First-principles data

crystal	space group	method	remark	alloy formation enthalpy from the C2/m parent compounds K2CN2 and K2SiN2 [meV per atom]
K4SiCN4	C2/m	r2SCAN	doubtful: the cell and its end members may not have kept one structure	26.74